Computed values

orthorhombic TiSi (titanium monosilicide) (Pnma, No. 62), unsupported (010) film with a thickness of 1.09 nm, made, 6 atomic layers by PBEsol on rescaled r2SCAN geometries (remark: not checked against measurements) -> E − E_bulk per atom at 0 K 0.366 eV/atom, excess energy per unit nominal surface area at 0 K 2.19 J m⁻²
cubic RhAl (rhodium aluminide) (Pm-3m, No. 221), isolated [100] nanowire with a diameter of 1.46 nm, made, 38 atoms per repeat, as Al19Rh19 by r2SCAN (remark: not checked against measurements) -> E − E_bulk per atom at 0 K 0.540 eV/atom, excess energy per unit nominal surface area at 0 K 2.40 J m⁻²
orthorhombic NiSi (nickel monosilicide) (Pnma, No. 62), isolated [010] nanowire with a diameter of 0.6 nm, made, 8 atoms per repeat, as Ni4Si4 by RPBE on rescaled r2SCAN geometries (remark: not checked against measurements) -> E − E_bulk per atom at 0 K 0.877 eV/atom, excess energy per unit nominal surface area at 0 K 1.72 J m⁻²
cubic Mo (molybdenum) (Im-3m, No. 229), unsupported (111) film with a thickness of 0.91 nm, made, 10 atomic layers by r2SCAN (remark: not checked against measurements) -> E − E_bulk per atom at 0 K 0.700 eV/atom, excess energy per unit nominal surface area at 0 K 3.26 J m⁻²
tetragonal TiAl (titanium aluminide) (P4/mmm, No. 123), unsupported (111) film with a thickness of 0.23 nm, made, indices of the four-atom cell, 1 atomic layer by RPBE on rescaled r2SCAN geometries (remark: not checked against measurements) -> E − E_bulk per atom at 0 K 1.435 eV/atom, excess energy per unit nominal surface area at 0 K 1.62 J m⁻²
cubic Ta (tantalum) (Im-3m, No. 229), isolated [110] nanowire with a diameter of 1.33 nm, made, 36 atoms per repeat by RPBE on rescaled r2SCAN geometries (remark: not checked against measurements) -> E − E_bulk per atom at 0 K 0.854 eV/atom, excess energy per unit nominal surface area at 0 K 2.47 J m⁻²
Ag (Fm-3m), free-standing 1.74 nm thick (110) film, 12 atomic layers by RPBE on rescaled r2SCAN geometries (remark: not checked against measurements) -> E − E_bulk per atom at 0 K 0.085 eV/atom, excess energy per unit nominal surface area at 0 K 0.66 J m⁻²
cubic CoSi2 (cobalt disilicide) (Fm-3m, No. 225), unsupported (111) film with a thickness of 2.97 nm, made, 29 atomic layers, both faces Si-terminated and cut 1.53 Å above the next Si layer by PBEsol on rescaled r2SCAN geometries (remark: not checked against measurements) -> formation energy per atom relative to the bulk compound at 0 K (chemical potential of excess atoms taken from silicon in the diamond structure) 0.101 eV/atom, excess energy per unit nominal surface area at 0 K with diamond-structure silicon as the reference for surplus atoms 1.92 J m⁻²
orthorhombic Ni2Si (dinickel silicide) (Pnma, No. 62), unsupported (100) film with a thickness of 0.49 nm, made, 12 atomic layers, both faces Ni-terminated and cut 0.63 Å above the next Ni layer by PBEsol on rescaled r2SCAN geometries (remark: not checked against measurements) -> E − E_bulk per atom at 0 K 0.569 eV/atom, excess energy per unit nominal surface area at 0 K 2.12 J m⁻²
MoSi2 (I4/mmm), free-standing 0.77 nm diameter [001] nanowire, 27 atoms per repeat, as Mo9Si18 by r2SCAN (remark: not checked against measurements) -> E − E_bulk per atom at 0 K 1.007 eV/atom, excess energy per unit nominal surface area at 0 K 2.31 J m⁻²
Mo3Al (Pm-3n), free-standing 0.75 nm thick (111) film, 11 atomic layers, both faces Al-terminated by PBEsol on rescaled r2SCAN geometries (remark: not checked against measurements) -> per-atom excess energy E_exc vs. bulk (0 K, extra atoms vs. Al metal) 0.768 eV/atom, 0 K surface excess energy per nominal area with a metallic Al reservoir for off-stoichiometric atoms 3.08 J m⁻²
Nb (Im-3m), free-standing 1.83 nm thick (100) film, 11 atomic layers by RPBE on rescaled r2SCAN geometries (remark: not checked against measurements) -> E − E_bulk per atom at 0 K 0.267 eV/atom, excess energy per unit nominal surface area at 0 K 2.11 J m⁻²
TiSi2 (Fddd), free-standing 0.95 nm diameter [100] nanowire, with a the shortest axis and c the longest, 24 atoms per repeat, as Ti8Si16 by RPBE on rescaled r2SCAN geometries (remark: not checked against measurements; partly reconstructed from the ideal cut) -> E − E_bulk per atom at 0 K 0.637 eV/atom, excess energy per unit nominal surface area at 0 K 1.69 J m⁻²
cubic Rh (rhodium) (Fm-3m, No. 225), unsupported (111) film with a thickness of 0.22 nm, made, 1 atomic layer by r2SCAN (remark: not checked against measurements; magnetic here, unlike the bulk, perhaps spuriously) -> E − E_bulk per atom at 0 K 1.842 eV/atom, excess energy per unit nominal surface area at 0 K 2.35 J m⁻²
cubic Al3Sc (scandium trialuminide) (Pm-3m, No. 221), unsupported (100) film with a thickness of 1.84 nm, made, 9 atomic layers, both faces Al-terminated by PBEsol on rescaled r2SCAN geometries (remark: not checked against measurements) -> per-atom excess energy E_exc vs. bulk (0 K, extra atoms vs. Al metal) 0.153 eV/atom, 0 K surface excess energy per nominal area with a metallic Al reservoir for off-stoichiometric atoms 1.33 J m⁻²
cubic CoSi (cobalt monosilicide) (P213, No. 198), unsupported (111) film with a thickness of 0.76 nm, made, 12 atomic layers, unlike faces with the top one Co-terminated and cut 0.71 Å above the next Si layer by PBEsol on rescaled r2SCAN geometries (remark: not checked against measurements) -> E − E_bulk per atom at 0 K 0.465 eV/atom, excess energy per unit nominal surface area at 0 K 2.68 J m⁻²
TiN (Fm-3m), free-standing 0.63 nm diameter [111] nanowire, 24 atoms per repeat, as Ti12N12 by r2SCAN (remark: not checked against measurements; magnetic here, unlike the bulk, perhaps spuriously) -> E − E_bulk per atom at 0 K 1.185 eV/atom, excess energy per unit nominal surface area at 0 K 3.14 J m⁻²
Pt (Fm-3m), free-standing 0.64 nm diameter [110] nanowire, 6 atoms per repeat by r2SCAN on rescaled PBEsol geometries (remark: not checked against measurements) -> E − E_bulk per atom at 0 K 1.226 eV/atom, excess energy per unit nominal surface area at 0 K 2.08 J m⁻²
hexagonal MoP (molybdenum phosphide) (P-6m2, No. 187), isolated [10-10] nanowire with a diameter of 0.63 nm, made, 12 atoms per repeat, as Mo6P6 by r2SCAN (remark: not checked against measurements; partly reconstructed from the ideal cut) -> E − E_bulk per atom at 0 K 1.267 eV/atom, excess energy per unit nominal surface area at 0 K 2.21 J m⁻²
PtSi (Pnma), free-standing 1.19 nm thick (001) film, 16 atomic layers, both faces Si-terminated and cut 0.66 Å above the next Pt layer by RPBE on rescaled r2SCAN geometries (remark: not checked against measurements) -> E − E_bulk per atom at 0 K 0.203 eV/atom, excess energy per unit nominal surface area at 0 K 1.26 J m⁻²
hexagonal Os (osmium) (P63/mmc, No. 194), unsupported (0001) film with a thickness of 1.08 nm, made, 5 atomic layers by r2SCAN (remark: not checked against measurements) -> E − E_bulk per atom at 0 K 0.526 eV/atom, excess energy per unit nominal surface area at 0 K 3.24 J m⁻²
VSi2 (P6222), free-standing 0.63 nm thick (0001) film, 3 atomic layers by RPBE on rescaled r2SCAN geometries (remark: not checked against measurements) -> E − E_bulk per atom at 0 K 0.487 eV/atom, excess energy per unit nominal surface area at 0 K 1.93 J m⁻²
RuAl (Pm-3m), free-standing 0.42 nm thick (110) film, 2 atomic layers by RPBE on rescaled r2SCAN geometries (remark: not checked against measurements) -> E − E_bulk per atom at 0 K 0.855 eV/atom, excess energy per unit nominal surface area at 0 K 2.12 J m⁻²
Al (Fm-3m), free-standing 0.69 nm thick (111) film, 3 atomic layers by PBEsol on rescaled r2SCAN geometries (remark: not checked against measurements) -> E − E_bulk per atom at 0 K 0.272 eV/atom, excess energy per unit nominal surface area at 0 K 0.94 J m⁻²